First-principles data

| crystal | space group | case | functional | me* [m0] |
|---|---|---|---|---|
| Cd2HgS3 | P3m1 | keeping the HgZn2S3 lattice | LDA | 0.07 |